* La3SnSb2 (Immm), (100) facet, t_film = 9.0 Å: DFT-r2SCAN ionization potential 3.7 eV
* USb2O6 (C2/m), two-dimensional (2D) nanosheet, 2 layers thick: DFT (LDA) ionization potential 6.2 eV
* rhombohedral BaCeO3 (R-3c), (11-20) surface, 6.2 Å film: DFT-PBEsol ionization potential 5.0 eV
* K2Pb2Ge2O7 (P-3), (10-10) facet, t_film = 15.0 Å: DFT-HSE06 ionization potential 5.6 eV